{"formula": "a single Ni adatom at a B step (with a triangular microfacet) of Pt(111)", "xc": "PBEsol", "distance to the closest Pt atom at the foot of the step [Å]": 2.38, "AIM atomic charge at the step's foot [e]": 0.35, "Hirshfeld local magnetic moment magnitude at the bottom of the step [Bohr magnetons]": 0.62}